{"formula": "clean α-Al2O3(0001)", "case": "surface Al atom (bonded to 3 O, and to S of the adsorbate; 0.4 Å above the adsorbate-free surface's top heavy atom) beside adsorbed atomic S, surface coverage 0.73 nm⁻²", "xc": "r²SCAN+rVV10", "min. Al-O bond distance [Å]": 1.70, "distance from Al to its farthest bonded O neighbor [Å]": 1.84, "aluminum–sulfur bond distance to the adsorbate [Å]": 2.20}